We ran SG4 on Ti substituting for Sn in Ag2ZnSnS4 in I-42m (1 in 4) (remark: doubtful: it includes the strain energy of another functional's geometry) and found that its substitution energy E_sub is -2.11 eV.

When Se substituting for Te in AgAl3As2Te2 in P-4m2 (1 in 8) is calculated with r2SCAN meta-GGA, the substitution energy E_sub is -0.65 eV.

When substitutional calcium on the lanthanum site (15-fold site) in La2Zn5Sn in No. 11 (1 in every 8 substituted) is calculated with DFT (PBEsol), the substitution energy E_sub is 0.60 eV.

We ran HSE06 hybrid DFT on substitutional phosphorus on the carbon site (next to 3 V and 3 Zr) in Zr3VIn2C2 in No. 156 (1 in every 8 substituted) (remark: doubtful: it includes the strain energy of another functional's geometry) and found that its substitution energy E_sub is -1.18 eV.